Simulation summary

| formula | symmetry | case | theory | remark | result |
|---|---|---|---|---|---|
| an O vacancy with added 2 H near the interface of amorphous HfO2 on amorphous InGaZnO4 | - | 2.4 Å into the amorphous InGaZnO4 from interface 1 | DFT-HSE06 | one site in one model | integrated spin density in charge state 0 0.00 μ_B |
| clean Cu(111) surface | - | reaction Ru(EtCp)2 → C14H17Ru* + H* (by C-H scission; Ru(EtCp)2 = bis(ethylcyclopentadienyl)ruthenium) at a full inhibitor layer of trichloro(propyl)silane (bound by Si(nPr)Cl3 → SiC3H7Cl2* + Cl*; 2.0 per nm²), 1.48 nm² periodic slab, gas held at 10 Pa | transition-state theory on optB88-vdW//r2SCAN+rVV10 | not checked against measurements; an unconfirmed saddle; the inhibitors move aside, over an unknown barrier; with estimated vibrations | activation energy for reaction out of the adsorbed state from the Arrhenius equation at 250 °C 1.26 eV; log10 of the rate constant from the adsorbed state in s⁻¹ at 250 °C 1.7; log10 of the reverse rate constant in s⁻¹ at 250 °C 12.1; log10 γ (γ = reaction probability per collision) at 250 °C -7.1 |
| CaBe2Ge2-type YIr2Si2 | - | DFT-r2SCAN optimised crystal structure | r2SCAN + Boltzmann transport with a constant mean free path | this method missed its lab check; so anisotropic that a polycrystal's value can lie far from the mean | ordinary Hall effect (OHE) coefficient in a weak a-axis magnetic field at 295 K (negative for electrons) 4.22 ×10⁻¹⁰ m³/C; weak-field ordinary Hall constant at 295 K for a c-axis field (positive if hole-like) -0.009 ×10⁻¹⁰ m³/C; orientationally averaged weak-field ordinary Hall coefficient at 295 K 2.81 ×10⁻¹⁰ m³/C |
| amorphous Al2O3 surface bearing 7.2 OH groups per nm² | - | reaction O-H* + MoO2Br2 → O-MoO2Br* + HBr at a full inhibitor layer of (dimethylamino)trimethylsilane (bound by SiMe3(NMe2) + H* → SiC3H9* + C2H7N; 2.7 per nm²), less one molecule per cell,, simulation cell cross-section 1.11 nm² | HSE06-D3(BJ)//r2SCAN+rVV10 | not checked against measurements; one patch of a glass that a learned potential made; the slab has a lower form | transition-state energy relative to the separated reactants -0.93 eV; ΔE‡ (from the adsorbed state) 0.68 eV; E_TS(inhibited) − E_TS(uninhibited), each at its best site 0.23 eV; energy change of reaction from isolated reactants to adsorbed products -1.14 eV; reaction energy to the fully separated products, referenced to the separated reactants -0.68 eV |
| β-Si3N4 | P6_3/m, No. 176 | complex formed by substitutional Ge on the Si site and a missing N atom (GeSi–VN), charge -2, spin 1/2, on the N site with 3 Si at a mean 1.74 Å, about Cs symmetry, nucleus: Ge with 3 N at 2.01 to 2.15 Å and 2 Si at 2.43 Å, part of the defect and with the most spin | DFT-HSE06 | - | C_Q(⁷³Ge) 44.3 MHz; asymmetry of the EFG tensor 0.58; Voronoi atomic spin population ρ 0.340 electrons; integrated s spin density inside the atomic PAW sphere 0.145 electrons; p-orbital spin population in the atom's PAW sphere 0.079 electrons; d-orbital spin population in the atom's PAW sphere 0.008 electrons |
| an adlayer of Cp on Ru(10-11) | - | 1.59 nm² cell | optB88-vdW//rev-vdW-DF2 | not checked against measurements; a forced packing, past saturation | mean formation energy per adsorbate at 4.4 per nm², against CH4(g) and H2(g) 4.63 eV |
| 2×1 reconstruction of the clean Si(001) surface | - | reaction SiH3CH3(g) → SiH2CH3* + H* (dissociative adsorption; SiH2CH3 goes to the Ge atom and H to the Si atom) at neighbouring atoms of two dimers in one row (bare Si and bare Ge), periodic surface cell, 2.36 nm² | rev-vdW-DF2//r2SCAN+rVV10 | not checked against measurements | pre-reaction adsorption energy, negative when bound -0.50 eV |
| formation of [Zn(C6H5O)(H2O)5]⁺ from [Zn(H2O)6]²⁺ and C6H5O⁻ with release of H2O in aqueous solution | - | ligand, in any protonation state: phenolate | LC-ωPBE-D3(BJ)/SMD//B3LYP-D4 with no outer waters | the same calculation in ωB97M-V/SMD missed its lab check; the method's mean absolute error on like measurements is 8.8 log units | log10 of the association constant at 25 °C 8.4 |
| the aqueous cleavage of the Ge-H bond of GeH(GeH3)(OH)-H (a cluster model of germanium) by OH⁻ | - | 3 further explicit waters, etchant at 1 mol/L, associative path | ωB97M-V/SMD//B3LYP-D4 | this method missed its lab check; the change with temperature is unreliable; ωB97M-V's barriers for Ge and SiGe are far above those from measured etch rates | ΔG‡ at 80 °C (maximum rise in G from the reactants or any prior minimum) 116.6 kJ mol⁻¹; log₁₀(k_TST/s⁻¹) per bond (80 °C, [etchant] = 1 M) -4.4 |
| gas-phase dissociation Mo(MeCp)(NO) → Mo(NO) + MeCp | - | - | r2SCAN-D4//ωB97X-D3(BJ) | not checked against measurements; a ground state's spin is unsure | dissociation energy at 0 K 3.36 eV |
| F⁻ production by DEA to gas-phase SiF3(NiPr2) with SiF2(NiPr2) as the neutral fragment | - | - | B2GP-PLYP-D3(BJ)//ωB97X-D3(BJ) | not checked against measurements | thermochemical threshold at 0 K 3.59 eV |
| calcium-doped wurtzite ZnS (16.7% of cation sites) | - | 0 GPa, Zn40Ca8S48 quasirandom supercell, single configuration, one polar domain | DFT-PBEsol | not checked against measurements; functionals disagree widely | effective piezoelectric coefficient d33,f of a clamped film along c 8.76 pm/V |
| alpha-quartz GeO2 | - | substitutional As on the Ge site (AsGe), chemical potentials referenced to the elemental phases | DFT-HSE06 | not checked against measurements | defect formation energy E^f for a mid-gap Fermi level 1.33 eV; defect charge state q (E_F at midgap) 1 e; formation energy in the +1 charge state with the Fermi level at the valence band maximum -1.60 eV; formation energy in the -1 charge state with the Fermi level at the valence band maximum 7.29 eV |
| Ta2AlC MAX phase | P6_3/mmc, No. 194 | - | DFT-PBEsol | not checked against measurements | square of the intraband plasma energy along the a axis 33.4 eV²; square of the intraband plasma energy along the c axis 6.70 eV² |
| bond-breaking step that turns adsorbed CH3CCHC(CH3)O into adsorbed CH3CCHCCH3 plus oxygen adatom on Al/Ni-terminated NiAl(110) | - | - | harmonic transition-state theory on r2SCAN+rVV10//rev-vdW-DF2 | the same calculation in rev-vdW-DF2 missed its lab check on barriers | decadic logarithm of the forward rate coefficient in s⁻¹ at 200 °C 9.8; decadic logarithm of the forward rate coefficient in s⁻¹ at 300 °C 10.4; decadic logarithm of the forward rate coefficient in s⁻¹ at 400 °C 10.9; lg(k_rev/s⁻¹) at 300 °C, site-normalised, unit coverages 4.9 |
| dissociative electron ionisation of an isolated IrHF2 molecule giving neutral IrHF, F⁺ and 2 outgoing electrons | - | - | PBE0-D3(BJ)//ωB97X-D3(BJ) | not checked against measurements; a ground state's spin is unsure | thermochemical threshold at 0 K 22.16 eV |